Simulation summary

Within r²SCAN, a Zn atom (bonded to 4 O; 3.84 Å from the defect) at interstitial H (charge -1; as a hydroxyl; nearest metals Ga at 2.5 Å, In at 2.7 Å, Zn at 3.0 Å, In at 3.4 Å and In at 3.5 Å) in amorphous InGaZnO4 (cooled at 270 K/ps) (remark: not checked against measurements; a learned potential made the glass; it may ionize in a larger cell; metals trap two of the electrons, and in HSE06 such forms are almost never as stable as charge +1; without the cell's charged background, about 0.2 eV higher per unit of positive charge; with the core hole its sign may differ) is found to have an initial-state zinc 1s core-electron binding energy minus its mean value in the film without defects of -0.14 eV and an initial-state chemical shift of the Zn 1s XPS binding energy from the same atom's defect-free value of 0.04 eV.
Within r²SCAN, a Zn atom (bonded to 4 O; 3.14 Å from the defect) at an O vacancy (charge +2; the missing O was bonded to 1 Ga and 3 Zn; nearest metals Zn at 2.1 Å, Ga at 2.3 Å, Zn at 2.5 Å, Zn at 2.6 Å and Zn at 3.1 Å) in a-InGaZnO (In:Ga:Zn = 1:3:6) (remark: not checked against measurements; a learned potential made the glass; includes a lasting rearrangement of the glass; without the cell's charged background, about 0.2 eV higher per unit of positive charge; with the core hole its sign may differ) is found to have an initial-state zinc 1s core-electron binding energy minus its mean value in the film without defects of -0.16 eV and an initial-state chemical shift of the Zn 1s XPS binding energy from the same atom's defect-free value of -0.06 eV.
A Zn atom (bonded to 4 O; 2.99 Å from the defect) at an O vacancy (charge 0; the missing O was bonded to 2 In and 2 Zn; nearest metals In at 1.8 Å, In at 2.2 Å, Zn at 2.4 Å, Zn at 3.0 Å and Zn at 3.4 Å) in a-InGaZnO (In:Ga:Zn = 1:1:4) was studied in r²SCAN (remark: not checked against measurements; a learned potential made the glass; it may ionize in a larger cell; with the core hole its sign may differ), where its initial-state zinc 1s core-electron binding energy minus its mean value in the film without defects equals 0.01 eV and its initial-state chemical shift of the Zn 1s XPS binding energy from the same atom's defect-free value equals -0.04 eV.
Within r²SCAN, a Zn atom (bonded to 4 O; 3.26 Å from the defect) at interstitial H (charge -1; as a hydroxyl; nearest metals Zn at 2.4 Å, Zn at 2.5 Å, In at 2.7 Å, Zn at 2.8 Å and Zn at 3.3 Å) in a-InGaZnO (In:Ga:Zn = 1:1:2) (remark: not checked against measurements; a learned potential made the glass; metals trap two of the electrons, and in HSE06 such forms are almost never as stable as charge +1; includes a lasting rearrangement of the glass; without the cell's charged background, about 0.2 eV higher per unit of positive charge; with the core hole its sign may differ) is found to have an initial-state zinc 1s core-electron binding energy minus its mean value in the film without defects of -0.07 eV and an initial-state chemical shift of the Zn 1s XPS binding energy from the same atom's defect-free value of -0.02 eV.
A Zn atom (bonded to 4 O; 3.64 Å from the defect) at interstitial H (charge +1; as a hydroxyl; nearest metals Zn at 2.6 Å, Zn at 2.6 Å, In at 2.6 Å, Zn at 2.8 Å and Zn at 2.8 Å) in a-InGaZnO (In:Ga:Zn = 5:1:6) was studied in r²SCAN (remark: not checked against measurements; a learned potential made the glass; includes a lasting rearrangement of the glass; without the cell's charged background, about 0.2 eV higher per unit of positive charge; with the core hole its sign may differ), where its initial-state zinc 1s core-electron binding energy minus its mean value in the film without defects equals 0.18 eV and its initial-state chemical shift of the Zn 1s XPS binding energy from the same atom's defect-free value equals -0.03 eV.
Within r²SCAN, a Zn atom (bonded to 5 O; 2.63 Å from the defect) at interstitial H (charge +1; as a hydroxyl; nearest metals Zn at 2.5 Å, Zn at 2.6 Å, Ga at 2.7 Å, In at 2.7 Å and In at 2.9 Å) in a-InGaZnO (In:Ga:Zn = 2:2:1) (remark: not checked against measurements; a learned potential made the glass; without the cell's charged background, about 0.2 eV higher per unit of positive charge; with the core hole its sign may differ) is found to have an initial-state zinc 1s core-electron binding energy minus its mean value in the film without defects of 0.30 eV and an initial-state chemical shift of the Zn 1s XPS binding energy from the same atom's defect-free value of 0.31 eV.